Simulation summary

Within r2SCAN + T-matrix and Boltzmann transport, Rh replacing C (Rh_C) in 4H-carborundum (4H, C(k) site, q = -1, off-center Rh, no phonon-carrier scattering, n_def = 1×10²⁰ cm⁻³, orientational average) (remark: this method missed its lab check on dopants that give free carriers; the defect's scattering is probably a little low) is found to have a κ_L at 200 K of 220 W m⁻¹ K⁻¹, a κ_L at 400 K of 109 W m⁻¹ K⁻¹ and a κ_L at 600 K of 77.9 W m⁻¹ K⁻¹.
F replacing P (F_P) in zinc-blende boron monophosphide [F-43m] (1E20 defects/cm3, defect charge -1 e, 1 unpaired e⁻, F relaxed away from the ideal site, free-carrier scattering not included) was studied in r2SCAN + T-matrix and Boltzmann transport (remark: this method missed its lab check on dopants that give free carriers; leaves out scattering by the defect's spin or reorientation), where its κ_L at 200 K equals 244 W m⁻¹ K⁻¹, its κ_L at 400 K equals 118 W m⁻¹ K⁻¹ and its κ_L at 600 K equals 86.2 W m⁻¹ K⁻¹.
Within r2SCAN + T-matrix and Boltzmann transport, Sn replacing Zn (Sn_Zn) in zinc telluride (ZnTe) (1×10²⁰ cm⁻³ neutral defects, tin relaxed off-site into a vacancy–interstitial-like configuration) (remark: this method missed its lab check) is found to have a κ_L at 200 K of 10.8 W m⁻¹ K⁻¹, a κ_L at 400 K of 6.70 W m⁻¹ K⁻¹ and a κ_L at 600 K of 4.84 W m⁻¹ K⁻¹.
Within r2SCAN + T-matrix and Boltzmann transport, interstitial Cl (Cl_i) in cubic boron monoarsenide (charge +1, defect conc. 1E20 cm-3, w/o free-carrier scattering) (remark: this method missed its lab check on dopants that give free carriers; rough, as an atom is too loosely held to be harmonic) is found to have a κ_L at 200 K of 198 W m⁻¹ K⁻¹, a κ_L at 400 K of 125 W m⁻¹ K⁻¹ and a κ_L at 600 K of 99.8 W m⁻¹ K⁻¹.
Ta replacing Ga (Ta_Ga) in gallium monoarsenide (GaAs) (charge +2, defect conc. 1E20 cm-3, w/o free-carrier scattering) was studied in HSE06 (partly with r2SCAN force constants) + T-matrix and Boltzmann transport (remark: the same calculation in r2SCAN missed its lab check on dopants that give free carriers; the defect's scattering is probably a little low; from a small supercell, whose images affect the defect strongly), where its κ_L at 200 K equals 27.8 W m⁻¹ K⁻¹, its κ_L at 400 K equals 17.0 W m⁻¹ K⁻¹ and its κ_L at 600 K equals 12.5 W m⁻¹ K⁻¹.
Cu replacing Zn (Cu_Zn) in zinc monoxide (ZnO) (q = +1, S = 2/2, n_def = 1×10²⁰ cm⁻³, without phonon–carrier scattering, orientational average) was studied in HSE06 (partly with r2SCAN force constants) + T-matrix and Boltzmann transport (remark: the same calculation in r2SCAN missed its lab check on dopants that give free carriers; the defect's scattering is probably a little low; leaves out scattering by the defect's spin or reorientation; the change in the bonds probably reaches beyond the atoms calculated; from a small supercell, whose images affect the defect strongly), where its κ_L at 200 K equals 52.7 W m⁻¹ K⁻¹, its κ_L at 400 K equals 27.3 W m⁻¹ K⁻¹ and its κ_L at 600 K equals 18.0 W m⁻¹ K⁻¹.
Within PBEsol (partly with r2SCAN force constants) + T-matrix and Boltzmann transport, Se replacing O (Se_O) in c-diindium trioxide (q = +4, Se relaxed into a vacancy–Se_i-like complex, phonon–electron scattering omitted, n_def = 1 × 10^20 cm^-3) (remark: the same calculation in r2SCAN missed its lab check on dopants that give free carriers; the defect's scattering is probably a little low) is found to have a κ_L at 200 K of 9.68 W m⁻¹ K⁻¹, a κ_L at 400 K of 5.76 W m⁻¹ K⁻¹ and a κ_L at 600 K of 4.35 W m⁻¹ K⁻¹.